fluorinated monoclinic HfO2(-111), with 18.3 F per nm², F atom (bonded to Xe) of intact adsorbed XeF2, coverage 0.76 per nm² / HSE06 ΔSCF on r2SCAN+rVV10 geometries (remark: its lab check passed, but had no case like this; the surface is metastable, as it has a lower form; a bond of the surface opens; less sure, as electrons probably drifted into a level that the hole pulls down) / F 1s binding energy (referenced to the vacuum level of the adsorbate-free surface, calibrated to one measured line): 692.36 eV
AlN(0001) surface with three F atoms per four surface Al atoms, surface F atom (bonded to Al, and to Si of the adsorbate; 0.1 Å below the adsorbate-free surface's top heavy atom) beside intact adsorbed SiCl4, adsorbed at a surface density of 1.00 × 10¹⁴ per cm² / PBEsol ΔSCF on r2SCAN+rVV10 geometries (remark: its lab check passed, but had no case like this; the slab has an unscreened polarization field; the slab's own field lowers the top's lines by roughly 0.55 eV against the substrate's; at best metastable, as a reacted form is lower; a bond of the surface opens) / F 1s binding energy (referenced to the vacuum level of the adsorbate-free surface, calibrated to one measured line): 694.49 eV
β-Ga2O3 (010) surface without adsorbates, F atom (bonded to Ga of the surface) of reacted WF6 (split into F5W (on Ga and O) and F (on Ga)), adsorbed at a surface density of 0.73 × 10¹⁴ per cm² / r2SCAN ΔSCF on r2SCAN+rVV10 geometries (remark: its lab check passed, but had no case like this; the surface is metastable, as it has a lower form; other products may be lower) / F 1s binding energy (referenced to the vacuum level of the adsorbate-free surface, calibrated to one measured line): 689.14 eV
clean NiSi(010) (Pnma setting, b the shortest axis), F atom (bonded to Ta; F-Ta 1.86 Å; one of 2 alike) of intact adsorbed TaF5, adsorbed at a surface density of 0.89 × 10¹⁴ per cm² / RPBE ΔSCF on r2SCAN+rVV10 geometries (remark: its lab check passed, but had no case like this; the thin slab distorts; the surface is metastable, as it has a lower form; partly dissociated, with a bond stretched by over 18%; at best metastable, as a reacted form is lower) / binding energy of the F 1s photoemission line (zero at the Fermi level, calibrated using one measured line): 684.89 eV
hydroxylated monoclinic ZrO2(-111) surface (4.5 bridging OH/nm²), F atom (bonded to C, and to Zr of the surface) of intact adsorbed hexafluorobutadiene, adsorbed at a surface density of 0.75 × 10¹⁴ per cm² / PBEsol ΔSCF on r2SCAN+rVV10 geometries (remark: its lab check passed, but had no case like this) / F 1s binding energy (referenced to the vacuum level of the adsorbate-free surface, calibrated to one measured line): 691.38 eV
bare In0.5Ga0.5As(110), F atom (bonded to Ga and In of the surface) of reacted ClF3 (split into Cl (on As and In), F (on Ga), F (on In) and F (on Ga and In)), coverage 0.69 per nm² / r2SCAN ΔSCF on r2SCAN+rVV10 geometries (remark: its lab check passed, but had no case like this; the alloy is an ordered stand-in; other products may be lower) / F 1s binding energy (referenced to the vacuum level of the adsorbate-free surface, calibrated to one measured line): 688.98 eV
bare w-ZnO(10-10), F atom (in F5Mo; bonded to Mo; F-Mo 1.83 Å) of reacted MoF6 (split into F5MoO (with O from the slab, on Zn) and F (on Zn)), adsorbed at a surface density of 0.75 × 10¹⁴ per cm² / HSE06 ΔSCF on r2SCAN+rVV10 geometries (remark: its lab check passed, but had no case like this; other products may be lower; less sure, as electrons probably drifted into a level that the hole pulls down) / F 1s binding energy (referenced to the vacuum level of the adsorbate-free surface, calibrated to one measured line): 691.06 eV
(010)-oriented monoclinic ZrO2 between two (001)-oriented TiN electrodes with O added at an areal density of 5.5 nm⁻², added F atom (bonded to 5 Ti at 2.12 to 2.54 Å; 2.4 Å into the electrode from the electrode's outer plane) at interstitial F (2.4 Å into the electrode from the electrode's outer plane) in a stack / r2SCAN ΔSCF (remark: atoms' shifts narrowly missed their lab check; one small model of the interface; includes a wider rearrangement of the stack; atoms move off their sites) / F 1s CEBE (zero at EF, scale calibrated to one measured line): 685.96 eV
Ge(100)-(2×1), with one OH and one H on each dimer, and every OH on the same side of the row, F atom (in ClF, which has no bond to the surface; bonded to Cl; accepting an H bond from O) of reacted ClF3 (split into ClF (with no bond to the surface) and 2 × F (on Ge)), coverage 0.78 per nm² / r2SCAN ΔSCF on r2SCAN+rVV10 geometries (remark: other products may be lower; less sure, as electrons probably drifted into a level that the hole pulls down; a charge-transfer final state, so the main line may lie higher) / F 1s binding energy (referenced to the vacuum level of the adsorbate-free surface, calibrated to one measured line): 689.55 eV
amorphous InGaZnO4 with an amorphous Al2O3 overlayer, added F atom (bonded to 1 Al at 1.76 Å and 1 In at 2.28 Å with an angle of 134°; 0.4 Å into the amorphous Al2O3 from the interface) at an O vacancy with added H and F (charge +2; 0.1 Å into the amorphous Al2O3 from the interface) in a stack / PBEsol ΔSCF on HSE06 geometries (remark: atoms' shifts narrowly missed their lab check; one small model of the interface; includes a wider rearrangement of the stack) / core-level F 1s binding energy (on a scale that puts the mean O 1s line of the amorphous Al2O3 at 531 eV, calibrated to one measured line of each element): 686.52 eV
bare W(110), F atom (in CF; bonded to C) of reacted CF2 (split into CF (on W) and F (on W)), coverage 0.88 per nm² / r2SCAN ΔSCF on r2SCAN+rVV10 geometries (remark: its lab check passed, but had no case like this; other products may be lower) / binding energy of the F 1s photoemission line (zero at the Fermi level, calibrated using one measured line): 685.10 eV
(100)-oriented orthorhombic Hf0.5Zr0.5O2 on amorphous SiO2, added F atom (bonded to 1 Hf at 1.92 Å; 0.7 Å into the amorphous SiO2 from the interface) at an O vacancy with added 2 F (charge 0; at the interface) in a stack / r2SCAN ΔSCF on HSE06 geometries (remark: atoms' shifts narrowly missed their lab check; one small model of the interface; the alloy is an ordered stand-in) / core-level F 1s binding energy (from the valence band maximum of orthorhombic Hf0.5Zr0.5O2, calibrated to one measured line): 681.30 eV